Compound & Space group & System & lab value & Method & Calculated minimum direct band gap [eV] \\
\hline
RbMg$_{2}$AsSe & I$\bar{4}$m2, no. 119 & - & - & GW (G₀W₀@PBE) & 1.536 \\
Ba$_{2}$SnTiO$_{6}$ & P4/mmm, no. 123 & on the lattice of Pb2SnTiO6 & - & PBEsol & 2.104 \\
I-AuBr & I4$_{1}$/amd, no. 141 & +1.2% shear strain between [001] and [100] & - & r²SCAN+D3(BJ) & 2.134 \\
In2GaTe3 & - & sheet & - & PBEsol & 1.569 \\
BaBi2Te4 & - & sheet & - & r2SCAN & 1.632 \\
Na3SbS4 & I-43m & - & - & r2SCAN & 2.423 \\
Ga$_{5}$AlP$_{6}$ & P3m1, no. 156 & +6.75% shear strain between [0001] and [1-100] & - & revPBE & 1.637 \\
InAl$_{2}$P$_{3}$ & P3m1, no. 156 & +3.6% shear strain between [0001] and [1-100] & - & HSE06 & 2.521 \\
CdBiS2Br & C2/m & - & - & HSE06@PBE & 2.565 \\
Ba$_{2}$LaTaO$_{6}$ & C2/m, no. 12 & -2% biaxial strain in the (001) plane & - & PBEsol0 & 5.907 \\
Zn$_{4}$SSe$_{2}$Te & Pm, no. 6 & - & - & HSE06@PBE & 1.503 \\
LuBiAl$_{2}$O$_{6}$ & R3, no. 146 & +1.2% biaxial strain in the (0001) plane & - & PBEsol & 2.713 \\
rock-salt CsCl & Fm$\bar{3}$m, no. 225 & - & CsCl (CsCl type, Pm-3m): band gap 8.3 eV (mostly low-temperature values) & GW (G₀W₀@PBE) & 7.703 \\
GaCdInO$_{4}$ & R3m, no. 160 & at 7.5 GPa & - & WC & 0.766 \\
MoSeTe & P6$_{3}$mc, no. 186 & -1.6% biaxial strain in the (0001) plane & - & GW (G₀W₀@PBE) & 1.508 \\
ScTaO$_{4}$ & P$\bar{4}$m2, no. 115 & - & - & RPBE & 3.076 \\